{"compound": "Ni3CoO6", "space_group": "R-3", "system": "(10-14) surface", "method": "r2SCAN meta-GGA", "WF [eV]": 5.56}